Computed values

crystal & space group & system & functional & remark & result \\
\hline
rhombohedral Ge$_4$SF$_6$ & R3 & under 4.5 GPa & HSE06+D3(BJ) & - & calculated electronic band gap 3.8 eV \\
tetragonal LuCoSi & P4/nmm & - & PET-OMat-S (machine-learned potential) & - & mean atomic volume 16 Å³/atom \\
monoclinic Ni$_4$Au & C2/m & - & BEEF-vdW & - & DOS within ~0.4 eV of E$_F$ 1.438 states/eV per atom; spin polarization around the Fermi energy -69.75 %; highest spin magnetic moment among all atomic sites 0.691 μB \\
cubic Au$_7$Pt & Fm-3m & - & HSE06 & - & calculated electronic band gap 0.0 eV \\
trigonal ordered Mg$_{0.25}$Cd$_{0.75}$S & P3m1 & +3% [0001] uniaxial strain & HSEsol & - & mean atomic volume 24 Å³/atom \\
triclinic H$_3$F$_2$ & P1 & under 3 GPa & LDA & - & lowest optical phonon frequency at Γ (imaginary shown as negative) 50.85 cm⁻¹ \\
monoclinic Ca$_5$MgSSe$_5$ & Cm & - & r2SCAN & - & mean separation ⟨d⟩ between magnesium and its 6 closest neighbors 2.828 Å; mean separation ⟨d⟩ between calcium and its 6 closest neighbors 2.931 Å \\
orthorhombic SrCaAuAl & Amm2 & - & LDA & - & DOS within ~0.2 eV of E$_F$ 0.840 states/eV per atom; ⟨v$_F$⟩ 3.919 10⁵ m/s \\
monoclinic P$_2$S & P2$_1$/m & - & rev-vdW-DF2 & - & hole effective mass (harmonic mean over directions) 0.242 m₀; polycrystalline shear modulus in the Voigt-Reuss-Hill approximation 27.26 GPa; Young's modulus (Voigt–Reuss–Hill average) 63.62 GPa; Voigt-Reuss-Hill Poisson ratio ν$_{VRH}$ 0.167 \\
In2Ga3As4Sb & R3m & - & PET-OMAD-S (machine-learned potential) & - & stiffness matrix element C44 24.74 GPa; Voigt-Reuss-Hill Poisson ratio ν$_{VRH}$ 0.286; empirically predicted hardness H$_V$ 3.967 GPa; aggregate compressional wave velocity V$_P$ 3.999 km/s; polycrystalline transverse sound velocity 2.188 km/s; θ$_D$ from elastic constants 245.1 K \\
hexagonal CrCo$_2$ & P6$_3$/mmc & - & SevenNet-l3i5 (machine-learned potential) & - & mean atomic volume 11 Å³/atom \\
tetragonal Mg$_2$HfZn$_3$ & P4/mmm & - & PET-OMAD-S (machine-learned potential) & without LO-TO splitting & highest Γ-point phonon frequency 235 cm⁻¹ \\
monoclinic AsTe$_2$ & C2/m & - & HSE06 & - & mean atomic volume 29 Å³/atom \\
W3V & Fm-3m & - & PET-OMat-S (machine-learned potential) & - & maximum zone-centre vibrational frequency of the computational cell 277.0 cm⁻¹ \\
cubic V$_2$MoRu & Fm-3m & - & PET-OMat-S (machine-learned potential) & - & mean atomic volume 14 Å³/atom \\
Ni4TeS3 & Pm & - & rVV10 & - & DOS within ~0.2 eV of E$_F$ 0.795 states/eV per atom; polycrystalline shear modulus in the Voigt-Reuss-Hill approximation 19.44 GPa; Young's modulus (Voigt–Reuss–Hill average) 51.01 GPa; Voigt-Reuss-Hill Poisson ratio ν$_{VRH}$ 0.312 \\
MgHfIrIn & F-43m & - & HSE06 & - & CBM effective mass 0.91 m₀ \\
trigonal Pb$_2$CdSe$_3$ & P-3m1 & - & PBEsol & - & formation energy -0.5 eV atom⁻¹ \\
hexagonal ScCuIn & P6$_3$/mmc & - & AM05 & - & mean atomic volume 18 Å³/atom \\
WTaPd4 & P4/mmm & - & PBEsol & without LO-TO splitting & highest Γ-point phonon frequency 212 cm⁻¹ \\
Cs3Ta2BiO9 & P-3m1 & - & MACE-MPA-0 (machine-learned potential) & - & mean atomic volume 16 Å³/atom \\
rhombohedral TiMo$_6$ & R-3m & - & r2SCAN & - & electron-phonon resistivity at 300 K 7 uOhm cm \\
W4Mo & Fmmm & - & mBEEF & - & DOS within ~0.2 eV of E$_F$ 0.490 states/eV per atom \\
tetragonal Cs$_2$CaH$_2$F$_2$ & I4/mmm & under 4 GPa & PBE0+SOC & - & calculated electronic band gap 5.3 eV \\
rhombohedral GaAlB$_3$N$_5$ & R3m & under 5 GPa & r2SCAN & without LO-TO splitting & highest Γ-point phonon frequency 1254 cm⁻¹ \\
tetragonal Pt$_5$Mg & P4/mmm & at the lattice parameters of Pt$_5$Ag & OFR2 & - & DOS within ~0.2 eV of E$_F$ 1.213 states/eV per atom \\
rhombohedral Hf$_2$CAs & R3m & - & TPSS & - & mean atomic volume 16 Å³/atom \\
tetragonal K$_2$CdGeS$_4$ & I-4 & at the lattice parameters of K$_2$CdGeSe$_4$ & r2SCAN & without LO-TO splitting & highest Γ-point phonon frequency 348 cm⁻¹ \\
rhombohedral AuRhO$_2$ & R-3m & - & PET-OMAD-S (machine-learned potential) & - & polycrystalline shear modulus in the Voigt-Reuss-Hill approximation 45.12 GPa; Young's modulus (Voigt–Reuss–Hill average) 125.1 GPa; stiffness matrix element C11 221.3 GPa; stiffness matrix element C12 129.0 GPa; stiffness matrix element C13 163.1 GPa; stiffness matrix element C33 363.3 GPa \\
TeOH2 & Pca21 & - & HSE06+D3(BJ) & - & calculated electronic band gap 2.0 eV \\
trigonal CaMg$_5$As$_4$ & P-3m1 & -4.5% (10-10) biaxial strain, out-of-plane dimension fixed & r2SCAN & - & calculated lowest direct band-gap energy E$_{dir}$ 2.224 eV \\
tetragonal RbCdAs & P4/nmm & - & PBEsol & - & polycrystalline shear modulus in the Voigt-Reuss-Hill approximation 15.18 GPa; Young's modulus (Voigt–Reuss–Hill average) 37.95 GPa; stiffness matrix element C11 61.33 GPa; stiffness matrix element C12 11.93 GPa; stiffness matrix element C13 14.30 GPa; stiffness matrix element C33 32.48 GPa \\